DFT results

Crystal; Symmetry; Method; Result
LaCoAl; Pbcm; r2SCAN; "La 5d orbital occupancy per atom 2.4; barycentre of the filled part of the La 5d band referenced to the Fermi energy -1.95 eV; La 4f orbital occupancy per atom 0.2; barycentre of the filled part of the La 4f band referenced to the Fermi energy -1.26 eV; Co 3d orbital occupancy per atom 7.9; barycentre of the filled part of the Co 3d band referenced to the Fermi energy -1.56 eV"
KLi4Ag3Cl12; Im-3; r2SCAN; "K 3p orbital occupancy per atom 6.0; barycentre of the filled part of the K 3p band referenced to the Fermi energy -12.14 eV; Ag 4d orbital occupancy per atom 9.4; barycentre of the filled part of the Ag 4d band referenced to the Fermi energy -3.80 eV; Cl 3p orbital occupancy per atom 5.5; barycentre of the filled part of the Cl 3p band referenced to the Fermi energy -2.31 eV"
Rh2InGa2; P4/mbm; r2SCAN; "Rh 4d orbital occupancy per atom 8.4; barycentre of the filled part of the Rh 4d band referenced to the Fermi energy -2.87 eV; In 5s orbital occupancy per atom 1.1; barycentre of the filled part of the In 5s band referenced to the Fermi energy -6.00 eV; In 5p orbital occupancy per atom 1.8; barycentre of the filled part of the In 5p band referenced to the Fermi energy -4.73 eV"
TlMgSbI6; P312; r²SCAN+rVV10; "Tl 6s orbital occupancy per atom 2.0; occupied Tl 6s band center relative to the valence band maximum -4.06 eV; Tl 6p orbital occupancy per atom 1.0; Sb 5s orbital occupancy per atom 2.0; occupied Sb 5s band center relative to the valence band maximum -8.14 eV; Sb 5p orbital occupancy per atom 2.4"
NiAs-type MgSe; P63/mmc; r2SCAN; "Se 4p orbital occupancy per atom 5.4; occupied Se 4p band center relative to the valence band maximum -2.10 eV"
TaW4Si10; I4/mmm; r2SCAN; "Ta 5d orbital occupancy per atom 4.5; barycentre of the filled part of the Ta 5d band referenced to the Fermi energy -2.92 eV; W 5d orbital occupancy per atom 5.4; barycentre of the filled part of the W 5d band referenced to the Fermi energy -3.27 eV; Si 3p orbital occupancy per atom 2.7; barycentre of the filled part of the Si 3p band referenced to the Fermi energy -4.87 eV"
Y3AlGe2; Pnma; r2SCAN; "Y 4d orbital occupancy per atom 2.1; barycentre of the filled part of the Y 4d band referenced to the Fermi energy -1.86 eV; Al 3p orbital occupancy per atom 2.2; barycentre of the filled part of the Al 3p band referenced to the Fermi energy -3.37 eV; Ge 4s orbital occupancy per atom 1.3; barycentre of the filled part of the Ge 4s band referenced to the Fermi energy -8.82 eV"
CaEu2AsBr3; P4/mmm; r²SCAN+rVV10; "Eu 5d orbital occupancy per atom 1.3; barycentre of the filled part of the Eu 5d band referenced to the Fermi energy -4.25 eV; Eu 4f orbital occupancy per atom 6.9; barycentre of the filled part of the Eu 4f band referenced to the Fermi energy -0.34 eV; As 4s orbital occupancy per atom 1.5; barycentre of the filled part of the As 4s band referenced to the Fermi energy -10.44 eV"
C17H18FeO; P1; r²SCAN+rVV10; "O 2p orbital occupancy per atom 4.6; occupied O 2p band center relative to the valence band maximum -4.38 eV"
BaYGe4N7; P63mc; r2SCAN; "Ge 4p orbital occupancy per atom 1.2; occupied Ge 4p band center relative to the valence band maximum -4.29 eV; N 2p orbital occupancy per atom 4.3; occupied N 2p band center relative to the valence band maximum -2.70 eV"
CaIr3Ge7; R-3c; r2SCAN; "Ir 5d orbital occupancy per atom 8.1; barycentre of the filled part of the Ir 5d band referenced to the Fermi energy -3.09 eV; Ge 4s orbital occupancy per atom 1.5; barycentre of the filled part of the Ge 4s band referenced to the Fermi energy -8.56 eV; Ge 4p orbital occupancy per atom 2.7; barycentre of the filled part of the Ge 4p band referenced to the Fermi energy -4.02 eV"
Fe3Te4; R-3; r2SCAN; "Fe 3d orbital occupancy per atom 6.7; barycentre of the filled part of the Fe 3d band referenced to the Fermi energy -2.75 eV; Te 5s orbital occupancy per atom 1.9; barycentre of the filled part of the Te 5s band referenced to the Fermi energy -11.54 eV; Te 5p orbital occupancy per atom 4.3; barycentre of the filled part of the Te 5p band referenced to the Fermi energy -3.19 eV"
LaMgRh2; P4/mmm; r2SCAN; "La 5d orbital occupancy per atom 2.5; barycentre of the filled part of the La 5d band referenced to the Fermi energy -2.61 eV; La 4f orbital occupancy per atom 0.3; barycentre of the filled part of the La 4f band referenced to the Fermi energy -1.74 eV; Rh 4d orbital occupancy per atom 8.5; barycentre of the filled part of the Rh 4d band referenced to the Fermi energy -1.96 eV"
Ba6RhPd2Pt; R3; r2SCAN; "Pt 5d orbital occupancy per atom 9.5; barycentre of the filled part of the Pt 5d band referenced to the Fermi energy -2.74 eV"
NaSbBr2Cl4; P42/m; r²SCAN+rVV10; "Sb 5s orbital occupancy per atom 1.3; occupied Sb 5s band center relative to the valence band maximum -9.98 eV; Sb 5p orbital occupancy per atom 2.2; Br 4p orbital occupancy per atom 5.3; occupied Br 4p band center relative to the valence band maximum -1.06 eV; Cl 3p orbital occupancy per atom 5.4"
LaNiIr2Al4; R-3m; r2SCAN; "La 5d orbital occupancy per atom 2.2; barycentre of the filled part of the La 5d band referenced to the Fermi energy -1.86 eV; La 4f orbital occupancy per atom 0.1; barycentre of the filled part of the La 4f band referenced to the Fermi energy -1.46 eV; Ni 3d orbital occupancy per atom 8.9; barycentre of the filled part of the Ni 3d band referenced to the Fermi energy -2.50 eV"
Ce2CmN3; Immm; r2SCAN; "Ce 5d orbital occupancy per atom 1.6; barycentre of the filled part of the Ce 5d band referenced to the Fermi energy -2.83 eV; Ce 4f orbital occupancy per atom 1.0; barycentre of the filled part of the Ce 4f band referenced to the Fermi energy -0.94 eV; per-atom curium 6d orbital population (occupied states) 1.5; band center ε_6d − EF of occupied Cm states -2.72 eV"
C6H4N2S3; Cc; r²SCAN+rVV10; "S 3p orbital occupancy per atom 3.8; occupied S 3p band center relative to the valence band maximum -3.56 eV"
Rb8CmO6; P-1; r²SCAN+rVV10; "O 2p orbital occupancy per atom 5.2; occupied O 2p band center relative to the valence band maximum -1.35 eV"
AgIn3Sn2S8; R3m; r2SCAN; "Ag 4d orbital occupancy per atom 9.8; barycentre of the filled part of the Ag 4d band referenced to the Fermi energy -3.80 eV; In 5s orbital occupancy per atom 0.9; barycentre of the filled part of the In 5s band referenced to the Fermi energy -6.99 eV; In 5p orbital occupancy per atom 1.5; Sn 5s orbital occupancy per atom 1.5"
Ag2In2Te3Se; C2; r²SCAN+rVV10; "Ag 4d orbital occupancy per atom 9.9; occupied Ag 4d band center relative to the valence band maximum -3.73 eV; In 5s orbital occupancy per atom 1.1; occupied In 5s band center relative to the valence band maximum -6.22 eV; In 5p orbital occupancy per atom 1.7; Te 5s orbital occupancy per atom 1.7"
NpH2F4; P2/m; r²SCAN+rVV10; "F 2p orbital occupancy per atom 5.4; occupied F 2p band center relative to the valence band maximum -4.27 eV"
Na3MnV2Se6; C2/m; r2SCAN; "Mn 3d orbital occupancy per atom 5.3; barycentre of the filled part of the Mn 3d band referenced to the Fermi energy -3.62 eV; V 3d orbital occupancy per atom 3.7; barycentre of the filled part of the V 3d band referenced to the Fermi energy -1.68 eV; Se 4p orbital occupancy per atom 4.9; barycentre of the filled part of the Se 4p band referenced to the Fermi energy -2.97 eV"
C11H12Br2N2Pd; P-1; r²SCAN+rVV10; "N 2p orbital occupancy per atom 3.3; occupied N 2p band center relative to the valence band maximum -5.37 eV; H 1s orbital occupancy per atom 0.6; occupied H 1s band center relative to the valence band maximum -6.15 eV; Pd 4d orbital occupancy per atom 8.8; occupied Pd 4d band center relative to the valence band maximum -1.60 eV"
BaSrMo2O6; I4/mmm; r²SCAN+U; "Ba 5p orbital occupancy per atom 5.9; barycentre of the filled part of the Ba 5p band referenced to the Fermi energy -12.37 eV; Mo 4d orbital occupancy per atom 3.8; barycentre of the filled part of the Mo 4d band referenced to the Fermi energy -4.31 eV; O 2p orbital occupancy per atom 5.0; barycentre of the filled part of the O 2p band referenced to the Fermi energy -4.40 eV"
BaVSe3; Cmc21; r²SCAN+rVV10; "Ba 5p orbital occupancy per atom 6.0; barycentre of the filled part of the Ba 5p band referenced to the Fermi energy -13.48 eV; V 3d orbital occupancy per atom 3.8; barycentre of the filled part of the V 3d band referenced to the Fermi energy -2.46 eV; Se 4p orbital occupancy per atom 4.8; barycentre of the filled part of the Se 4p band referenced to the Fermi energy -2.92 eV"
La4CoRu3Si4; P-4m2; r2SCAN; "La 5d orbital occupancy per atom 2.3; barycentre of the filled part of the La 5d band referenced to the Fermi energy -1.96 eV; La 4f orbital occupancy per atom 0.2; barycentre of the filled part of the La 4f band referenced to the Fermi energy -1.78 eV; Co 3d orbital occupancy per atom 7.9; barycentre of the filled part of the Co 3d band referenced to the Fermi energy -1.76 eV"
CaMg6ZnO8; P4/mmm; r2SCAN; "Zn 3d orbital occupancy per atom 10; occupied Zn 3d band center relative to the valence band maximum -5.05 eV; O 2p orbital occupancy per atom 5.5; occupied O 2p band center relative to the valence band maximum -2.49 eV"
Zr3Ni2PdAl3; P-62m; r2SCAN; "Al 3p orbital occupancy per atom 2.4; barycentre of the filled part of the Al 3p band referenced to the Fermi energy -2.87 eV"
CoGeO3; R-3; r²SCAN+U; "Co 3d orbital occupancy per atom 7.2; occupied Co 3d band center relative to the valence band maximum -2.44 eV; Ge 4s orbital occupancy per atom 0.6; occupied Ge 4s band center relative to the valence band maximum -8.20 eV; Ge 4p orbital occupancy per atom 0.9; occupied Ge 4p band center relative to the valence band maximum -5.21 eV"
MgAg2Sn; P4/mmm; r2SCAN; "Ag 4d orbital occupancy per atom 9.8; barycentre of the filled part of the Ag 4d band referenced to the Fermi energy -5.40 eV; Sn 5s orbital occupancy per atom 1.7; barycentre of the filled part of the Sn 5s band referenced to the Fermi energy -7.14 eV; Sn 5p orbital occupancy per atom 3.2; barycentre of the filled part of the Sn 5p band referenced to the Fermi energy -3.26 eV"
Sn2Mo15S19; P63/m; r2SCAN; "Sn 5s orbital occupancy per atom 1.9; barycentre of the filled part of the Sn 5s band referenced to the Fermi energy -6.26 eV; Sn 5p orbital occupancy per atom 1.5; Mo 4d orbital occupancy per atom 5.1; barycentre of the filled part of the Mo 4d band referenced to the Fermi energy -2.57 eV; S 3p orbital occupancy per atom 4.5"